Calculated properties

Formula	Method	Remark	Thermochemical reaction threshold ΔE(0 K) [eV]
IF5⁺ + F + 2e⁻ channel in electron ionization of gaseous IF6	CCSD(T)//ωB97X-D3(BJ)	not checked against measurements	13.49